Simulation summary

orthorhombic LaPdAl2 in Cmcm by r2SCAN -> Bader partial charge averaged over La sites 1.48 e, Bader partial charge averaged over Pd sites -2.64 e, Bader partial charge averaged over Al sites 0.58 e
monoclinic Fe2O(PO4) in C2/c by r²SCAN+U -> Bader partial charge averaged over Fe sites 1.77 e, Bader partial charge averaged over P sites 3.91 e, Bader partial charge averaged over O sites -1.49 e